Calculations on an As vacancy–F complex in the interface region of Al2O3 on the Ga-terminated (001) surface of GaAs (1.7 Å below interface 1 on the GaAs side, top Al2O3/cation-terminated GaAs(001) interface) with TASK (remark: one site in one model; a metastable level in HSE06; the same calculation in HSE06 missed its lab check) yield a transition level above valence band of GaAs (+2/+1) of 0.45 eV.